First-principles data

evGW0@r2SCAN gives cubic Ca6HfS8 (Fm-3m, #225) a theoretical band gap of 4.18 eV.
HSE06+D3(BJ) predicts that a sheet of Hf3PtS4Te4 (P2/m) (1 layer) has a theoretical band gap of 0.00 eV.